* layered hexagonal AlN, -1.5% biaxial strain in the (10-10) plane: DFT-PBE lowest optical phonon at the zone centre (negative if imaginary) 294.6 cm⁻¹, mean electronic relative permittivity 4.636, long-wavelength refractive index (mean over directions) 2.153 [measured: unstrained AlN (P63mc): electronic permittivity 4.6; unstrained AlN (wurtzite, P63mc): refractive index 2.2 (300 K)]